Computed values

PBEsol gives Cd₇S₄TeSe₂ (Cm) a cell volume per atom of 26.8 A^3/atom.
r²SCAN+D4 predicts that SrCa4O5 (C2/m) (-1.6% biaxial strain in the (001) plane) has a calculated energy band gap of 4.03 eV.
PBEsol predicts that Pb₃CaTe₄ (Cmmm) (remark: doubtful) has a directional harmonic mean hole mass ⟨1/m_h*⟩⁻¹ of 0.116 m_0.
RPA@r²SCAN gives Pt₂AuIn (P4/mmm) (remark: doubtful: it includes the strain energy of another functional's geometry) a formation energy from the elements of -0.38 eV per atom.
HSE06 gives Hf4C2SbP (P-6m2) a formation energy from the elements of -1.04 eV per atom.
rMS-RPBEl gives RhGaS (Pmn2₁) (-2% uniaxial strain along [010]) a calculated E_g (direct) of 0.612 eV.
r2SCAN gives Sn₂CuIn (P4/mmm) (on the lattice of Ag2CuIn) (remark: without LO-TO splitting) an ω_max(Γ) of 235 cm-1.
r²SCAN+rVV10 gives LaCr2Si2C (P4/mmm) (-1% uniaxial strain along [001]) a DOS near E_F (about ±0.2 eV) of 0.552 states/eV per atom, an E_strain of 1.220 meV atom⁻¹ and an applied uniaxial stress (σ > 0 for tension) of -2.776 GPa.